First-principles data

Calculations on the reaction Ru(acac)2(CO)2(g) → Ru(s) + 3 C2H2(g) + 6 CO(g) + 4 H2(g) (acac: acetylacetonate) with CCSD(T) with measured sublimation enthalpies yield a reaction enthalpy at 298 K of 11.45 eV.
Calculations on the reaction O-SiH2(NEt2)* + H → O-SiH2(NEtCHMe)* + H2 (hydrogen abstraction by a radical; following O-H* + SiH2(NEt2)2 → O-SiH2(NEt2)* + HNEt2; the grafted Si is bonded to one O of the surface) on α-cristobalite SiO2(101) slab with 4.9 single Si–OH groups per square nanometer of surface (slab area 1.63 nm² per cell) with r²SCAN+rVV10 (remark: not checked against measurements) yield a reaction energy (from the separated reactants to the separated products) of -0.55 eV, a reaction energy (from the separated reactants to the adsorbed products, before desorption) of -0.59 eV and a desorption energy of the gaseous product of 0.04 eV.
With scalar-relativistic r²SCAN, we obtain for a pair of neutral Si and Ir atoms in vacuum (lowest of the calculated electronic states) a highest occupied orbital energy (1.2 Å apart) of -4.35 eV, a highest occupied orbital energy (1.3 Å apart) of -4.62 eV, a highest occupied orbital energy (1.4 Å apart) of -4.89 eV, a highest occupied orbital energy (1.5 Å apart) of -4.69 eV, a highest occupied orbital energy (1.6 Å apart) of -4.53 eV and a highest occupied orbital energy (1.8 Å apart) of -5.23 eV.
Calculations on Cl_i in diamond-cubic Ge [No. 227] with r²SCAN yield a distance from the Cl atom to its nearest neighbour, Ge (charge +1) of 2.25 Å.
With PBEsol ΔSCF on r²SCAN+rVV10 geometries, we obtain for a surface O atom (bonded to 3 Al; 3.7 Å below the adsorbate-free surface's top heavy atom) beside reacted GaMe3 (split into C2H6Ga (on F) and CH3 (on Al)) on amorphous Al2O3 with 7.2 F atoms/nm² (surface coverage 0.90 nm⁻²) (remark: its lab check passed, but had no case like this; one small patch, and a learned potential made the glass; the surface is metastable, as it has a lower form; other products may be lower) a core-level O 1s binding energy (from the vacuum level of the adsorbate-free surface, calibrated to one measured line) of 537.46 eV and a core-level O 1s binding-energy shift (relative to the substrate's own line) of -0.28 eV.
With r²SCAN, we obtain for an O atom (bonded to 2 In and 2 Zn; 3.63 Å from the defect) at interstitial H (charge -1; as H on metal; nearest metals In at 1.8 Å, In at 2.1 Å, Zn at 2.3 Å, In at 3.2 Å and In at 3.3 Å) in amorphous In-Ga-Zn oxide (In:Ga:Zn = 5:1:3) (remark: not checked against measurements; a learned potential made the glass; usually not the lowest form at this charge; includes a lasting rearrangement of the glass; without the cell's charged background, about 0.2 eV higher per unit of positive charge; with the core hole its sign may differ) an initial-state O 1s binding-energy shift (relative to its element's mean in the defect-free film) of 0.20 eV and an initial-state O 1s binding-energy shift (relative to the same atom without the defect) of 0.01 eV.
Calculations on a surface In atom (bonded to 4 O, and to N of the adsorbate; 1.0 Å below the adsorbate-free surface's top heavy atom) beside intact adsorbed In(NMe2)3 on bare amorphous InGaZnO4 (coverage 0.86 per nm²) with PBEsol ΔSCF on r²SCAN+rVV10 geometries (remark: its lab check passed, but had no case like this; one small patch, and a learned potential made the glass) yield a core-level In 3d5/2 binding-energy shift (relative to the substrate's own line) of -0.12 eV.
With LAK on r²SCAN geometries, we obtain for an In atom (neighbours O at 2.13, 2.14, 2.14, 2.15 and 2.24 Å; nearest metal Ga at 3.26 Å; 5.5 Å from the defect) at an O vacancy holding one H (charge 0; as H on metal; the missing O was bonded to 3 In; nearest metals In at 2.1 Å, In at 2.1 Å, In at 3.1 Å, In at 3.7 Å and Ga at 3.7 Å) in In-Ga-Zn oxide (amorphous, 10:1:1 metal atomic ratio) (remark: not checked against measurements; a learned potential made the glass; it may ionize in a larger cell; the isotropic part lacks core polarization; this form is never the stable one in HSE06) an isotropic ¹¹⁵In hyperfine coupling of 162 MHz, a principal ¹¹⁵In hyperfine value (smallest in size) of 158 MHz, a principal ¹¹⁵In hyperfine value (middle in size) of 159 MHz and a principal ¹¹⁵In hyperfine value (largest in size) of 169 MHz.
Calculations on an H atom (of a hydroxyl; nearest O at 0.989 and 1.73 Å; its O has Ga at 1.90 Å (which has 4 O), Zn at 2.14 Å (4 O), Zn at 2.33 Å (4 O)) at interstitial H (charge +1; as a hydroxyl; nearest metals Ga at 2.4 Å, Ga at 2.6 Å, Zn at 2.6 Å, Zn at 2.6 Å and Zn at 2.6 Å) in a-GaZnO (Ga:Zn = 1:1) with HSE06 on r²SCAN geometries (remark: such values missed their lab check, which had only other elements; a learned potential made the glass; includes a lasting rearrangement of the glass) yield a quadrupole coupling C_Q of ²H of 0.220 MHz and a field-gradient asymmetry η of 0.02.
With transition-state theory on PBEsol with r²SCAN+rVV10's prefactor, we obtain for a single Nb adatom on a pseudomorphic Nb monolayer on Ta(110) (remark: not checked against measurements; functionals disagree on its spin; the added element's arrangement is assumed) a rate per path of hopping in the easiest direction (25 °C) of 2.3e+07 s⁻¹, a rate per path of hopping in the easiest direction (100 °C) of 2.2e+08 s⁻¹, a rate per path of hopping in the easiest direction (250 °C) of 3e+09 s⁻¹ and a rate per path of hopping in the easiest direction (400 °C) of 1.3e+10 s⁻¹.
Calculations on SiMe3Cl adsorbed on hydroxylated β-Ga2O3(010), with 5.8 terminal OH and 5.8 bridging OH per nm² (coverage 0.73 per nm², reacted: split into SiC3H9 (on O) and Cl (on Ga), 1 Si-Cl bond opened) with RPBE-D3//r²SCAN+rVV10 (remark: not checked against measurements; other products may be lower) yield a reactive adsorption energy from the gas (negative if exothermic) of -1.47 eV.
Calculations on the gas-phase dissociative ionization e⁻ + SbMe2(iPr) → SbMe2 + iPr⁺ + 2 e⁻ with r²SCAN-D4//ωB97X-D3(BJ) (remark: not checked against measurements) yield a thermochemical threshold energy at 0 K of 9.40 eV.
Calculations on Sc-doped wurtzite GaN with Sc on 29.2% of cation sites (stress-free, Ga34Sc14N48 SQS supercell, one configuration, monodomain) with LDA (remark: the same calculation in r2SCAN+rVV10 missed its lab check) yield a piezoelectric constant d33 of 10.8 pm/V, a piezoelectric constant d31 of -4.4 pm/V, a piezoelectric constant d15 of -3.7 pm/V and a piezoelectric constant d33,f of a clamped film (along c) of 6.40 pm/V.
With PBEsol on HSE06 geometries, we obtain for the C_Si–Co_i complex in diamond cubic Si [No. 227] (charge 0, spin 1/2, about C2v symmetry, nucleus: Si with 4 Si at 2.35 to 2.46 Å and 1 Co at 2.66 Å, 2.66 Å from the atom with the most spin, mean of 4 alike) a net spin on the atom (in its Voronoi cell) of 0.006 electrons.
Calculations on the Ge(OH)3-OGe(OH)3 + HF2⁻ + NH4⁺ reaction (aqueous, Ge-O cleavage, GeO2 cluster model) (extra explicit H2O: 3, etchant: 1 mol/L, preassociated, mechanism: associative) with ωB97M-V/SMD//B3LYP-D4 (remark: this method missed its lab check) yield a Gibbs energy of the reactant complex relative to the separated reactants (25 °C) of 16.7 kJ/mol, a Gibbs energy of the first transition state relative to the separated reactants (Ge-F forms, 25 °C) of 20.7 kJ/mol, a Gibbs energy of the first intermediate relative to the separated reactants (adduct, 25 °C) of 3.0 kJ/mol, a Gibbs energy of the second intermediate relative to the separated reactants (adduct, 25 °C) of 5.6 kJ/mol, a Gibbs energy of the third transition state relative to the separated reactants (Ge-O breaks, 25 °C) of 15.2 kJ/mol and a Gibbs energy of the product complex relative to the separated reactants (25 °C) of 14.7 kJ/mol.
With PBE0-D3(BJ), we obtain for the gas-phase reaction AlCl2(OEt) → AlHCl2 + MeCHO (remark: not checked against measurements; the saddle lies below the separated products) an activation enthalpy at 298 K (one step) of 138.2 kJ/mol and an activation entropy at 298 K and 1 bar (one step) of -11 J/(mol K).
With transition-state theory on optB88-vdW//r²SCAN+rVV10, we obtain for the reaction HfCp(NMe2)3 → C11H22HfN3* + H* (by C-H scission; HfCp(NMe2)3 = (cyclopentadienyl)tris(dimethylamido)hafnium) at a full inhibitor layer of aniline (bound by aniline → C6H6N* + ½ H2; 2.0 per nm²) on clean W(110) (1.48 nm² supercell, gas pressure 10 Pa) (remark: not checked against measurements; its electronic state is in doubt; with estimated vibrations) a Arrhenius activation energy of the reaction from the adsorbed state (250 °C) of 0.59 eV and a log10 of the rate constant of the reaction from the adsorbed state in s⁻¹ (250 °C) of 2.5.
Calculations on vanadium substituting for calcium in CaF2 [No. 225] with HSE06 (remark: less sure for a partly filled d or f shell; the carriers may be the host's own; a charge may not be stable; the host's gap may be too narrow; this method missed its lab check) yield a transition level above valence band (+3/+2) of 1.17 eV and a transition level below conduction band (+3/+2) of 8.27 eV.
With PBE0-D3(BJ)//ωB97X-D3(BJ), we obtain for the IrBr2⁺ + O + 2e⁻ channel in electron ionization of gaseous IrOBr2 (remark: not checked against measurements; a ground state's spin is unsure) a thermochemical threshold energy at 0 K of 13.71 eV.
Calculations on the aqueous conversion of [CoF(OH)(H2O)4]⁺ (octahedral, singlet) to [CoF(OH)(H2O)4]⁺ (octahedral, quintet) with ωB97M-V/SMD//B3LYP-D4 with no outer waters (remark: not checked against measurements) yield a standard Gibbs energy change at 25 °C of 2.9 kJ/mol.
With RPBE//rev-vdW-DF2, we obtain for the reaction Mo((CH3)3CN)2(N(CH3)2)2* → Mo((CH3)3CN)2(CH3NCH2)(N(CH3)2)* + H* on Mo(110) precovered with 4.6 H per nm² (cell cross-section 1.75 nm^2) an activation barrier from the adsorbed reactant of 0.45 eV, an energy of the transition state relative to the gas-phase reactant of 0.12 eV and an energy of the transition state less that on the clean surface, both relative to the gas of 0.07 eV.
Calculations on a vdW bilayer with a WSe2 lower layer and a WSSe upper layer (inner S, central W, outer Se) stacked AbA CaC (sites labeled bottom to top, uppercase for anions and lowercase for cations, strained to the same lattice parameter) with RPA@PBEsol on r²SCAN+rVV10 geometries (remark: not checked against measurements; sensitive to the layer spacing, which this method didn't relax) yield an energy relative to AbA BcB stacking of 7.33 meV per unit cell.
With r²SCAN+rVV10, we obtain for polar orthorhombic (Pca21) Hf0.5Zr0.5O2 with Ca on 3.12% of the cation sites and compensating vacancies on 1.56% of the O sites ((111) film at -1% biaxial strain, one quasi-random Zr16Hf15CaO63 cell, uniform polarization reversal with oxygen crossing the cation planes, through Pbcm) (remark: not checked against measurements) a switching barrier of 146.3 meV per formula unit, an energy of the reversed state relative to the start, with the dopants left in place of 1.2 meV per formula unit, a spontaneous polarization (half the charge switched along c) of 65.0 μC/cm² and a spontaneous polarization (normal to the film) of 38.3 μC/cm².
Calculations on N2H4* dissociation to NH2NH* + H* on NH/Rh(111) with 4.0 NH species/nm² (cell cross-section 1.01 nm^2) with harmonic transition-state theory on rev-vdW-DF2 (remark: this method missed its lab check on clean surfaces' barriers) yield a log10 of the forward rate constant in s⁻¹ (200 °C) of 5.5, a log10 of the forward rate constant in s⁻¹ (300 °C) of 6.7, a log10 of the forward rate constant in s⁻¹ (400 °C) of 7.5 and a log10 of the backward rate constant in s⁻¹ (300 °C, per site at unit coverages) of 4.7.
With LDA, we obtain for Hf0.5Zr0.5O2 in the polar orthorhombic Pca2_1 phase ((111) film, -3% biaxial strain, one Hf16Zr16O64 SQS) (remark: not checked against measurements) a lattice constant a of 5.127 Å, a lattice constant b of 4.948 Å and a lattice constant c of 4.967 Å.
Calculations on a pair of neutral Sc and Lu atoms in vacuum (lowest of the calculated electronic states) with scalar-relativistic r²SCAN yield an energy of the next electron configuration found above the lowest (0.9 Å apart) of 0.43 eV, an energy of the next electron configuration found above the lowest (1 Å apart) of 0.44 eV, an energy of the next electron configuration found above the lowest (1.1 Å apart) of 0.17 eV, an energy of the next electron configuration found above the lowest (1.2 Å apart) of 0.71 eV, an energy of the next electron configuration found above the lowest (1.3 Å apart) of 0.67 eV and an energy of the next electron configuration found above the lowest (1.4 Å apart) of 0.61 eV.
Calculations on a free-standing 0.97 nm diameter [10-10] nanowire of WC [P-6m2] (36 atoms per repeat, as W18C18) with PBEsol on rescaled r²SCAN geometries (remark: a slightly lower magnetic state may exist) yield a density of states at the Fermi level of 0.508 states/(eV atom).
With r²SCAN+rVV10 with PBEsol's Born charges and ε∞, we obtain for perovskite-phase SrTiO3 with Ti and O vacancies (1 and 2, respectively, per 8 formula units) (lowest-energy configuration found, zero stress, space group P1, pseudocubic axes a ≤ b ≤ c, single-domain response at 0 K and constant strain) (remark: this method missed its lab check; the cell is polar, so this may be a frozen ferroelectric's response; omits the quantum motion that keeps real SrTiO3 non-polar) a lowest principal static permittivity of 65.4, a middle principal static permittivity of 77.3 and a highest principal static permittivity of 108.
With scalar-relativistic r²SCAN, we obtain for an isolated pair of neutral B and Na atoms (lowest electronic state found, the interaction energy over the bare nuclei's repulsion) (remark: not checked against measurements) a screening function (2 Å apart) of -0.00104 and a screening function (2.2 Å apart) of -0.00254.
Calculations on the reactant complex of the gas-phase protolysis Nb((CH3)3CN)(N(CH3)2)3 + HCOOH → Nb((CH3)3CN)(N(CH3)2)2(HCOO) + HN(CH3)2 (singlet) with r²SCAN-D4//ωB97X-D3(BJ) (remark: not checked against measurements) yield an enthalpy at 298 K relative to the separated reactants of -53.3 kJ/mol.
With r²SCAN, we obtain for C at the fcc Cu Σ9 (114)[1-10] symmetric tilt GB (one segregated atom for every 1.08 nm² of boundary) (remark: only its sign was checked against measurements; the fracture surfaces are metastable) a Rice-Wang change in the work of separation per solute atom (negative if embrittling) (solute at its most stable site on either fracture surface) of -0.56 eV and a change in the work of separation per area (solute at its most stable site on either fracture surface) of -0.08 J/m².
Calculations on the fourth transition state in the aqueous cleavage of the Si-N bond of Si(NH2)3-NH2 (a cluster model of silicon nitride) by water (helped by acetic acid) (3 further explicit waters, etchant at 1 mol/L, associative path; at this point: Si-N breaks) with B3LYP-D4/C-PCM yield a Si-N distance (bond to the leaving group) of 2.946 Å and a magnitude of the imaginary frequency of 96 cm-1.